Calculated properties

At the BEEF-vdW level, W$_{3}$BC$_{3}$ (Imm2) (lattice fixed to that of V$_{3}$BC$_{3}$) shows a DOS within ~0.2 eV of E$_{F}$ of 0.436 states/eV per atom.